DFT results

Compound, System, Functional, Remark, Harmonic frequency [cm⁻¹]
OH-terminated α-cristobalite SiO₂(101) with 4.9 single Si-OH groups per nm², "band of the symmetric Si-C stretch of CH3 bonded to Si (mixed with the motion of the slab's own bonds; symmetric Si-O stretch of O bonded to two Si; one mode per cell) at the reacting site after the step O-H* + SiMe3(OEt) → O-SiMe2(OEt)* + CH4, 1.6 nm² cell", PBEsol, "such values missed their lab check in r2SCAN+rVV10; the product may have lower forms; less sure, as it couples to atoms that were held", 595